Computed values

Compound & Symmetry & Functional & Ba 5d partial density of states at the Fermi level per eV per Ba atom & Ir 5d partial density of states at the Fermi level per eV per Ir atom & Zn 3d partial density of states at the Fermi level per eV per Zn atom \\
\hline
BaIr2Zn5 & Immm & r2SCAN & 0.59 & 0.48 & 0.012 \\